First-principles data

Within r2SCAN, the Al(Be) defect (site 1 of 2) in BeP2 (space group C2/c) (1 out of 8) is found to have a lattice parameter a of 10.13 Å, a cell length b of 10.11 Å, a unit-cell parameter c of 7.988 Å, a mean dopant-site bond length (CN = 4) of 2.318 Å and a per-atom volume change ΔV/V0 of 2.686 %. Within r2SCAN, the Pt(Ni) defect in Mg2NiO4 (space group Imma) (1 out of 4) is found to have a lattice parameter a of 5.871 Å, a cell length b of 5.841 Å, a unit-cell parameter c of 8.395 Å, a mean dopant-site bond length (CN = 6) of 2.023 Å and a per-atom volume change ΔV/V0 of 2.568 %. FeNi2GeO6 (space group R3) was studied in r2SCAN, where its lattice parameter a equals 4.942 Å and its unit-cell parameter c equals 13.51 Å. IrRh2Co4 (space group C2/m) was studied in PBEsol, where its lattice parameter a equals 8.506 Å, its cell length b equals 2.608 Å and its unit-cell parameter c equals 7.584 Å. Sr substituting for Rb (site 3 of 3) in Rb3KZn2Sn2 (space group Pm) (1 in 12) was studied in r2SCAN, where its lattice parameter a equals 6.956 Å, its cell length b equals 6.332 Å, its unit-cell parameter c equals 7.056 Å, its mean dopant-site bond length (CN = 15) equals 4.048 Å and its per-atom volume change ΔV/V0 equals -2.915 %. Y substituting for K in rhombohedral KNbO3 (space group R3m) (1 in 7) was studied in r2SCAN, where its lattice parameter a equals 5.661 Å, its unit-cell parameter c equals 6.939 Å, its mean dopant-site bond length (CN = 12) equals 2.763 Å and its per-atom volume change ΔV/V0 equals -1.365 %. The Ga(Ge) defect in LuCo2Ge2 (space group I4/mmm) (1 out of 10) was studied in r2SCAN, where its lattice parameter a equals 3.886 Å, its unit-cell parameter c equals 9.968 Å, its mean dopant-site bond length (CN = 5) equals 2.362 Å and its per-atom volume change ΔV/V0 equals 0.189 %. Within r2SCAN, the Si(Sb) defect (site 1 of 3) in In2Al2PSb3 (space group Pm) (1 out of 12) is found to have a lattice parameter a of 7.490 Å, a cell length b of 4.319 Å, a unit-cell parameter c of 7.613 Å, a mean dopant-site bond length (CN = 4) of 2.530 Å and a per-atom volume change ΔV/V0 of -1.876 %.